Relaxed structures from a DFT study of As on O's site in Ga2O3 (C2/m)

They can include metastable forms and reference structures, such as a clean host or a free molecule. Learned potentials proposed many of the starting structures, and made any amorphous part.

A periodic cell (AsGa68O101, charge +3), relaxed in HSE06:
170
Lattice="-3.3507 -4.5598 -11.2842 -1.3888 -12.1593 5.641 -10.8679 6.0797 -5.6454" pbc="T T T"
Ga -13.439 -1.559 -15.213
Ga -13.437 1.551 -15.216
O -13.073 -4.543 -13.506
O -13.023 -1.532 -13.459
O -13.04 1.515 -13.46
Ga -10.171 -3.037 -12.93
Ga -10.165 0.003 -12.949
O -9.17 -1.518 -12.652
O -9.145 -4.553 -12.613
Ga -13.413 -6.062 -12.355
Ga -13.405 -3.049 -12.324
Ga -13.393 -0.016 -12.322
O -11.521 -6.08 -11.649
O -11.511 -3.051 -11.643
O -11.501 -0.015 -11.648
O -13.597 -7.597 -10.919
O -13.584 -4.569 -10.94
O -7.398 -3.179 -10.912
O -13.569 -1.532 -10.934
Ga -5.547 -2.974 -10.304
Ga -11.674 1.481 -10.306
Ga -11.658 -10.629 -10.231
Ga -11.733 -7.605 -10.241
Ga -11.718 -4.547 -10.249
Ga -11.664 -1.538 -10.238
O -9.818 -7.613 -9.905
O -9.804 -4.532 -9.907
O -9.74 -1.543 -9.914
O -9.778 1.511 -9.893
O -3.534 -6.084 -9.826
As -6.666 -6.085 -9.74
Ga -8.753 -9.081 -9.603
Ga -8.754 -3.053 -9.592
Ga -8.781 -0.009 -9.612
Ga -9.074 -6.074 -9.347
O -12.063 3.018 -9.181
O -12.017 -12.148 -9.079
O -12.06 -9.125 -9.088
O -11.975 -6.076 -9.083
O -12.043 -3.04 -9.085
O -5.922 -1.54 -9.095
O -12.013 -0.013 -9.098
O -6.054 -7.557 -8.919
O -6.066 -4.604 -8.924
O -8.308 -12.093 -7.878
O -8.343 -9.069 -7.82
O -8.33 -3.062 -7.808
O -8.286 -0.018 -7.844
O -8.43 -6.066 -7.645
Ga -11.43 2.908 -7.525
Ga -5.459 -13.62 -7.33
Ga -5.473 -10.612 -7.313
Ga -11.575 -9.124 -7.327
Ga -11.591 -6.081 -7.294
Ga -11.572 -3.05 -7.32
Ga -5.48 -1.53 -7.307
Ga -11.563 -0.051 -7.328
Ga -5.452 -4.566 -7.155
Ga -5.445 -7.594 -7.143
O -4.466 -12.119 -7.032
O -10.579 -10.632 -7.014
O -4.456 -9.106 -7.039
O -10.613 -7.602 -6.979
O -4.445 -6.079 -7.001
O -10.606 -4.565 -6.983
O -4.476 -3.047 -7.02
O -10.57 -1.546 -7.008
O -10.531 1.439 -7.015
O -10.802 4.564 -6.893
Ga -8.665 -13.575 -6.747
Ga -8.674 -10.601 -6.696
Ga -2.557 -3.046 -6.694
Ga -8.662 -1.524 -6.675
Ga -8.63 1.488 -6.678
Ga -8.717 -7.612 -6.57
Ga -8.713 -4.522 -6.558
O -6.807 -13.66 -6.029
O -6.802 -10.617 -6.002
O -12.919 -9.126 -6.039
O -12.946 -6.093 -6.043
O -6.781 -1.529 -5.969
O -6.771 1.526 -5.992
O -6.814 -7.592 -5.918
O -6.797 -4.557 -5.901
O -8.841 -12.161 -5.294
O -2.711 -4.586 -5.311
O -2.73 -1.536 -5.291
O -8.829 0.003 -5.26
O -8.819 3.043 -5.272
O -8.854 -9.111 -5.247
O -8.854 -6.073 -5.164
O -8.844 -3.032 -5.23
Ga -13.085 -7.61 -4.702
Ga -6.975 -12.135 -4.594
Ga -6.958 -9.114 -4.553
Ga -6.939 -0.006 -4.569
Ga -6.929 3.047 -4.581
Ga -6.981 -6.083 -4.499
Ga -6.946 -3.035 -4.531
O -5.074 -15.251 -4.259
O -5.072 -12.177 -4.29
O -5.047 -9.138 -4.288
O -5.053 -6.123 -4.276
O -11.19 -1.507 -4.276
O -11.187 1.558 -4.262
O -11.217 -7.606 -4.216
O -11.204 -4.556 -4.249
O -5.008 -3.05 -4.202
O -5.009 0.005 -4.213
Ga -4.092 -13.695 -3.997
Ga -4.07 -10.664 -4.012
Ga -10.197 -9.118 -3.973
Ga -4.041 -7.634 -4.002
Ga -10.227 -6.08 -3.952
Ga -4.057 -4.612 -4.047
Ga -10.214 -3.032 -3.964
Ga -4.029 -1.521 -3.961
Ga -10.195 0.005 -3.988
O -7.325 -10.638 -3.427
O -7.314 -7.612 -3.374
O -7.272 -4.548 -3.362
O -7.244 -1.513 -3.394
O -7.259 1.525 -3.424
O -3.565 -4.685 -2.279
O -3.573 1.647 -2.295
O -3.624 -13.703 -2.228
O -3.593 -10.678 -2.248
O -9.844 -9.094 -2.171
O -3.567 -7.66 -2.238
O -9.864 -6.098 -2.161
O -9.713 -3.022 -2.206
O -3.604 -1.517 -2.094
Ga -6.833 -10.647 -1.664
Ga -6.802 -7.606 -1.625
Ga -6.796 -4.553 -1.604
Ga -6.799 -1.516 -1.619
O -5.87 -12.178 -1.375
O -5.831 -9.137 -1.379
O -11.946 -4.472 -1.378
O -5.807 -6.081 -1.345
O -5.782 -3.031 -1.309
Ga -3.886 -3.211 -1.229
Ga -3.9 0.181 -1.237
Ga -3.962 -12.179 -1.091
Ga -3.925 -9.167 -1.096
Ga -3.909 -6.183 -1.1
Ga -10.029 -7.596 -0.983
Ga -10.043 -4.527 -1.041
O -1.956 -3.198 -0.568
O -1.971 0.157 -0.568
O -2.054 -9.126 -0.382
O -8.159 -7.583 -0.352
O -2.05 -6.093 -0.386
O -8.174 -4.558 -0.36
Ga -1.441 -1.519 0.135
O -4.106 -10.637 0.301
O -4.087 -7.583 0.338
O -10.217 -6.079 0.363
O -4.038 -4.403 0.378
Ga -2.225 -10.615 0.972
Ga -2.223 -7.609 1.043
Ga -2.183 -4.619 0.985
O -6.419 -9.069 1.343
O -6.394 -6.029 1.358
Ga -5.447 -10.593 1.57
Ga -5.423 -7.556 1.635
O -2.597 -12.154 2.1
O -2.575 -9.118 2.185
O -2.573 -6.052 2.186
Ga -1.971 -12.024 3.759
